Task: estimate the MS2 result for RhNbGe [F4̄3m, No. 216].
Answer: calculated smallest direct gap 1.173 eV

Q: What does DFT (r2SCAN) give for SnCsSbBr₆ [P312, No. 149]?
A: The formation energy is -1.15 eV/atom.